DFT results

Crystal, Symmetry, Case, Functional, Result
(11-20)-oriented Ba₂NiCu surface, #160, 6.4 Å slab, HISS, calculated electronic band gap 0.0 eV
W₂TiMoTe₈, #156, -, r²SCAN-L, density of states within about 0.4 eV of the Fermi energy 0.255 states/eV per atom